Crystal  System  Functional  Remark  Transition-state energy relative to the gas-phase reactant [eV]
conversion of surface-bound CH₃CH(CH₃)OH to surface-bound CH₃CH(CH₂)OH and one H adatom on Ru(0001) with acac preadsorbed at an areal density of 2.5 nm⁻²  1.59 nm² cell, acac: acetylacetonate  RPBE//rev-vdW-DF2  any barrier to entering the layer is left out  1.23